FeRuRh2Ir4 [P4/mmm]
functional: r2SCAN
remark: With all its spins parallel, the crystal lies 14 meV per spin above this order in r2SCAN, which is far less than in the model. So its spins don't follow the model, and none of these values can be relied on
Neel temperature: 329 K
mean field temperature: 416 K
Curie Weiss temperature: -108 K
magnon bandwidth: 107 meV
fastest magnon speed: 49 km/s

Cr₂O₅ [Pmmn, No. 59]
functional: r2SCAN
Neel temperature: 78 K
slowest magnon speed: 2.7 km/s
experimental value: Cr2O5 (phase not stated): Néel temperature = 100 K

Cu₂Sc₂Ge₄O₁₃ [P2₁/m, No. 11]
functional: r²SCAN+U
Neel temperature: 3.3 K

BaCo₂Sn₂O₇ [C2/m, No. 12]
functional: r2SCAN
Neel temperature: 112 K
mean field temperature: 224 K
magnon bandwidth: 49 meV
fastest magnon speed: 17 km/s

Ti₃PdAl₂ [Cmmm, No. 65]
functional: r2SCAN
Neel temperature: 142 K
mean field temperature: 301 K
Curie Weiss temperature: 214 K

La₂CoSn₂ [C2/m, No. 12]
functional: r2SCAN
Neel temperature: 99 K
mean field temperature: 130 K
Curie Weiss temperature: 8.9 K
magnon bandwidth: 105 meV
fastest magnon speed: 39 km/s

Sr₂YFe₂AlO₇ [Ima2, No. 46]
functional: r2SCAN
Neel temperature: 179 K
mean field temperature: 298 K
Curie Weiss temperature: -183 K
magnon bandwidth: 48 meV
fastest magnon speed: 14 km/s

CsMnAs [P4/nmm, No. 129]
functional: r2SCAN
Neel temperature: 318 K
mean field temperature: 906 K
Curie Weiss temperature: -1680 K
magnon bandwidth: 101 meV
fastest magnon speed: 31 km/s
slowest magnon speed: 9.5 km/s